DFT results

OH-terminated α-Al<sub>2</sub>O<sub>3</sub>(1-102) with terminal and bridging OH densities of 4.1 and 4.1 nm⁻², respectively, surface Al atom (bonded to 4 O, and to O of the adsorbate; 0.7 Å below the adsorbate-free surface's top heavy atom) beside intact adsorbed acetic acid, adsorption density 0.82 nm⁻² by r2SCAN ΔSCF on r2SCAN+rVV10 geometries (remark: a bond of the surface opens) → ΔE<sub>B</sub>(Al 2p3/2) relative to the substrate line 0.76 eV, Al 2p3/2 CLS in the initial-state approximation, relative to the substrate peak 0.39 eV, final-state term of ΔE<sub>B</sub>(Al 2p3/2) relative to the substrate peak 0.37 eV
hydroxylated monoclinic ZrO2(001), with 7.5 bridging OH per nm², Al atom (in CH3AlCl; bonded to C and Cl, and to 3 O of the surface) of the adsorbed product of the step O-H* + AlMe2Cl → O-AlMeCl* + CH4, coverage 0.93 per nm² by r2SCAN ΔSCF on r2SCAN+rVV10 geometries (remark: not checked against measurements; the product may have lower forms) → Al 2p3/2 core-electron binding energy shift (ΔCEBE) relative to Al attached to 2 C and Cl in an isolated (CH3)2AlCl molecule -2.00 eV, initial-state Al 2p3/2 CLS vs. Al bonded to 2 C and Cl in gas-phase AlMe2Cl -0.61 eV, final-state relaxation contribution to the Al 2p3/2 BE shift with respect to the Al atom bonded to 2 C and Cl in the gas-phase dimethylaluminum chloride molecule -1.39 eV
clean (10-10) surface of AlN, surface Al atom (bonded to 3 N, and to N of the adsorbate; 0.1 Å above the adsorbate-free surface's top heavy atom) beside intact adsorbed SiMe3(NHSiMe3), adsorption density 0.59 nm⁻² by HSE06 ΔSCF on r2SCAN+rVV10 geometries (remark: its lab check passed, but had no case like this; at best metastable, as a reacted form is lower) → ΔE<sub>B</sub>(Al 2p3/2) relative to the substrate line 0.46 eV